Simulation summary

GGA-PBEsol run on rhombohedral Sb [R-3m], -2.25% biaxial strain in the (10-10) plane (remark: doubtful) finished: largest Sb–ligand distance in the first coordination shell = 3.255 Å